Computed values

* isolated F adatom on Mo(100): DFT-PBEsol nearest Mo neighbor distance in the transition-state geometry of the most favorable hop 1.91 angstrom, height above the topmost atom of the clean surface at the saddle point of the lowest-barrier hop 1.85 angstrom, atoms-in-molecules (AIM) charge at the saddle point of the minimum-barrier hop -0.67 e, absolute value of the Hirshfeld-projected spin moment on the adatom, easiest-hop TS 0.00 μB